DFT results

At the PBE+U level, MgMnB₃O₇ (Cmme, orthorhombic) shows an E_f of -2.6 eV atom⁻¹.